Simulation summary

At the r2SCAN ΔSCF level, the Na–Cl complex (Na_Zn–Cl_S) in sphalerite (zinc sulphide) (charge 0, atom: Cl with 3 Zn at 2.50 Å and 1 Na at 2.55 Å, part of the defect) (remark: such values missed their lab check, which had only other elements) shows a Cl 2p binding energy minus that of chlorine substituting for sulfur in charge state +1 of -0.39 eV, an initial-state contribution to the Cl 2p core-level shift relative to substitutional Cl on the S site in charge state +1 of -0.59 eV and a final-state contribution to the Cl 2p core-level shift relative to Cl on the S site in charge state +1 of 0.20 eV.